LaYSc2O6 in Pmn21, neutral V(La), 40-atom cell, from the pure elements by vdW-DF (remark: doubtful: it includes the strain energy of another functional's geometry) => formation energy 12.28 eV